Simulation summary

1. SSe₂Zn₃ (P3̄m1): DFT (PBEsol) average volume per atom 18 Å^3/atom